DFT results

- amorphous In-Ga-Zn-O (In:Ga:Zn = 2:3:1), O atom (bonded to 3 Ga; 3.93 Å from the defect) at interstitial H (charge -1; as a hydroxyl; nearest metals Ga at 2.1 Å, Ga at 2.3 Å, In at 2.4 Å, Zn at 2.7 Å and Zn at 3.2 Å): r2SCAN meta-GGA (remark: not checked against measurements; a learned potential made the glass; the structure isn't a minimum in HSE06; metals trap two of the electrons, and in HSE06 such forms are almost never as stable as charge +1; without the cell's charged background, about 0.2 eV higher per unit of positive charge; with the core hole its sign may differ) initial-state O 1s binding-energy shift (relative to its element's mean in the defect-free film) 0.61 eV, initial-state O 1s binding-energy shift (relative to the same atom without the defect) 0.16 eV
- hexagonal TaN (tantalum nitride) in P-62m, Fe diffusing by the vacancy mechanism, substituting for Ta, as a complex with a vacant Ta site: PBEsol on r²SCAN geometries (remark: not checked against measurements; activation energies built on it missed their lab check) migration barrier (along [001]) 3.64 eV, upper bound on the migration barrier (within the (001) plane) 4.50 eV, upper bound on the migration barrier (in all three dimensions) 4.50 eV, top of the highest hop in which the guest moves (above the lowest guest-vacancy pair) 2.63 eV
- bond-breaking step SiH$_{4}$* → SiH$_{3}$* + H* on chlorine-precovered rhodium (211), 5.6 Cl nm⁻², slab area 1.07 × 10⁻¹⁴ cm² per cell: harmonic transition-state theory on RPBE//rev-vdW-DF2 (remark: an adsorbed state may be short-lived; no saddle, as the path falls straight to the products) log10 of the backward rate constant in s⁻¹ (300 °C, per site at unit coverages) -3.2
- 4-layer GaSe with AbbA CaaC AccA CbbC stacking, stacking notation starts at the bottom, capitals mark anions: optB86b-vdW (remark: not checked against measurements) valence band maximum relative to the vacuum above -5.417 eV, conduction band minimum relative to the vacuum above -4.294 eV